At the r²SCAN + T-matrix and Boltzmann transport level, a beryllium-for-carbon substitution in 4H-SiC (defects of charge -2 on quasi-cubic C sites of the 4H lattice, mean over crystal directions, ignoring scattering by free carriers) (remark: this method missed its lab check on dopants that give free carriers; the defect's scattering is probably a little low; the change in the bonds probably reaches beyond the atoms calculated) shows a κ_lat(300 K) at a defect concentration of 1×10¹⁷ cm⁻³ of 428 W/mK, a lattice thermal conductivity at room temperature for a defect concentration of 1 × 10¹⁸ cm⁻³ of 424 W/mK, a κ_lat(300 K) at a defect concentration of 1×10¹⁹ cm⁻³ of 393 W/mK, a κL at room temperature with 1 × 10²⁰ defects/cm³ of 275 W/mK and a lattice part of the thermal conductivity at room temperature with 1 × 10²¹ defects per cm³ of 130 W/mK.